Simulation summary

A Ga atom (bonded to 4 O; 2.75 Å from the defect) at interstitial H (charge +1; as a hydroxyl; nearest metals In at 2.7 Å, In at 2.7 Å, Ga at 2.8 Å, In at 2.8 Å and In at 2.9 Å) in a-In-Ga-O (cation ratio In:Ga = 1:1) was studied in DFT (r2SCAN) (remark: such values missed their lab check; a learned potential made the glass; includes a lasting rearrangement of the glass), where its C_Q(⁷¹Ga) equals 14.8 MHz and its asymmetry parameter of the nuclear quadrupole interaction equals 0.46.

An O atom (bonded to 1 In and 3 Zn; 3.32 Å from the defect) at interstitial H (charge -1; as H on metal; nearest metals Zn at 1.7 Å, Zn at 1.8 Å, In at 2.8 Å, Zn at 2.9 Å and Zn at 3.1 Å) in a-In-Zn-O (cation ratio In:Zn = 1:1) was studied in HSE06 on r2SCAN geometries (remark: such values missed their lab check; a learned potential made the glass; usually not the lowest form at this charge), where its ¹⁷O quadrupolar coupling constant C_Q equals -1.74 MHz.